- bare Nb(110) following bromine adsorption, 3.3 × 10¹⁴ cm⁻² Br added, removal of one surface atom as Nb(g), periodic surface cell, 0.92 nm² in area: RPBE//r²SCAN+rVV10 (remark: not checked against measurements; an upper bound) energy cost of removal at the easiest site found, with any ligands abstracted from the surface 7.31 eV
- wurtzite GaN (space group P6_3mc), Li on the Ga site next to Mn on the Ga site, most stable geometry for each charge state: HSE (remark: not checked against measurements) relaxation volume ΔV_rel of the 0 charge state -1.0 Å3, dE_f/dε for biaxial strain in the (001) plane, tension positive, q = 0 4 meV/%, rate of change of the formation energy with uniaxial-stress tensile strain along [100], q = 0, lowest value over orientations -1 meV/%, strain derivative of the defect formation energy for uniaxial stress along [100] (tensile strain positive), charge state 0, maximum over defect orientations 7 meV/%